Computed values

1. OH-terminated α-cristobalite SiO$_2$(101) with 4.9 single Si-OH groups per nm², band of the O-H stretch of hydrogen-bonded OH bonded to Si (the higher in wavenumber of 2 such; one mode per cell) at the reacting site after the step Hf-O-H* + SiCl4 → Hf-O-SiCl3* + HCl (earlier: HfCl4 binds at O-H and loses Cl as HCl, then H2O replaces the grafted group's Cl with OH, releasing HCl (three times)), cell area 1.6 nm²: DFT-PBEsol (remark: such values missed their lab check in r2SCAN+rVV10; the product may have lower forms) harmonic vibrational frequency 3172 cm-1
2. ordered Hf$_{0.5}$Zr$_{0.5}$O$_2$ [Pc, #7], defect pair of C on the O site and a H interstitial defect, polar orthorhombic phase, Hf and Zr in alternate (001) planes, charge -3, at a 4-fold site of O, C1 symmetry, local vibrational mode: the 2nd highest of 4: DFT-r2SCAN (remark: the structure may be metastable in r2SCAN) harmonic frequency 1279 cm-1, harmonic frequency with the defect's H replaced by D 928 cm-1
3. clean Si(001)-(2×1) surface, band of the scissor of AsH2 bonded to Ge (one mode per cell) at the reacting site after the step AsH3(g) → AsH2* + H* (at neighbouring atoms of two dimers in one row (bare Ge and bare Ge)), cell area 2.4 nm²: DFT-PBEsol (remark: the product may have lower forms) harmonic vibrational frequency 929 cm-1
4. hydroxyl-terminated α-Al$_2$O$_3$(0001) (15.3 μ-OH/nm²), band of the Al-O stretch of OH bonded to two Al (mixed with the motion of the slab's own bonds; 3 modes per cell) at the reacting site after the step O-H* + HfI4 → O-HfI3* + HI, cell area 1.4 nm²: r2SCAN+rVV10 (remark: such values missed their lab check in r2SCAN+rVV10; the product may have lower forms; less sure, as it couples to atoms that were held) intensity-weighted band center in the harmonic approximation 689 cm-1, harmonic frequency with H replaced by D 661 cm-1
5. monoclinic Ga$_2$O$_3$, defect pair of C on the O site and Sn on the Ga site, charge +1, at a 3-fold site of O and a 6-fold site of Ga, Cs symmetry, local vibrational mode: the only one, mainly a stretch of Sn-C: DFT-r2SCAN (remark: its lab check passed, but had no case like this; may lie within the host's longitudinal optical band) harmonic frequency 842 cm-1
6. monoclinic HfO$_2$, Si on the Hf site, charge -1, C1 symmetry, local vibrational mode: the 2nd highest of 2, mainly a stretch of O-Si: DFT-r2SCAN (remark: its lab check passed, but had no case like this; may lie within the host's longitudinal optical band) harmonic frequency 844 cm-1, harmonic frequency with the defect's ²⁸Si replaced by ³⁰Si 838 cm-1
7. GaN(0001) with a full mixed monolayer on the first-layer Ga atoms (75% NH$_2$, 25% NH$_3$), band of the scissor of NH2 bonded to Ga (the 4th highest in wavenumber of 4 such; 3 modes per cell), cell area 1.0 nm²: DFT-PBEsol (remark: the slab has an unscreened polarization field) intensity-weighted band center in the harmonic approximation 1452 cm-1
8. beta-Si$_3$N$_4$ [P6$_3$/m, #176], defect pair of C on the Si site and C on the Si site, charge -2, Cs symmetry, local vibrational mode: the highest of 3 found about its light atoms, shared by the defect's C and C: RPBE at r2SCAN's lattice (remark: further local modes may be missing) ω$_{harm}$ (84-site cell, 1 k-point) 1220 cm-1
9. 4H-SiC [P63mc], Cl on C's site next to Si on C's site, 4H polytype, charge +1, Cs symmetry, local vibrational mode: the highest of 3, in a phonon gap: PBEsol at r2SCAN's lattice (remark: its lab check passed, but had no case like this; the structure may be metastable in r2SCAN) harmonic frequency 674 cm-1
10. (2×1)-reconstructed Si$_{0.5}$Ge$_{0.5}$(100) surface with each dimer atom capped by a single H, band of the rock of CH3 bonded to Si (mixed with the antisymmetric Si-C stretch of CH3 bonded to Si; the 2nd highest in wavenumber of 3 such; 2 modes per cell) at the reacting site after the step Si-H* + SiMe3(NMe2) → Si-SiMe3* + HNMe2, cell area 1.2 nm²: rev-vdW-DF2 (remark: one random arrangement of the alloy; the product may have lower forms) intensity-weighted band center in the harmonic approximation 729 cm-1
11. h-BN [P63/mmc], Si on B's site next to interstitial H, at the measured lattice, charge 0, C3v symmetry, local vibrational mode: the only one, mainly a stretch of Si-H: DFT-PBEsol harmonic frequency 2413 cm-1
12. Ge(110) slab with H atoms on the remaining surface sites, band of the antisymmetric Si-H stretch of SiH3 bonded to Ge (one mode per cell) at the reacting site before the step SiH3* → SiH* + H2(g) (at two bonded surface atoms (Ge-SiH3 and Ge-H)), cell area 1.4 nm²: DFT-PBEsol harmonic vibrational frequency 2141 cm-1